According to DFT (PBEsol), γ-Si3N4 in Fd-3m has a total energy with respect to the P31c structure of 77.65 meV atom⁻¹.